Calculated properties

NaCuAl2O4 [R-3m], 2 + 2 superlattice by SevenNet-0 (machine-learned potential) -> formation energy -2.2 eV per atom
MgInBr2Cl [P4/mmm], +1% uniaxial strain along [110] by PBEsol -> energy relative to the unstrained cell 0.292 meV/atom, uniaxial stress, positive in tension 0.375 GPa